[DFT-PBEsol] WPt2Cu (P4/mmm), +0.75% biaxial strain in the (100) plane (remark: without LO-TO splitting): highest-frequency Γ mode without LO–TO splitting = 213 1/cm
[DFT-PBEsol] AuCoPd2 (P4/mmm) (remark: without LO-TO splitting): highest-frequency Γ mode without LO–TO splitting = 245 1/cm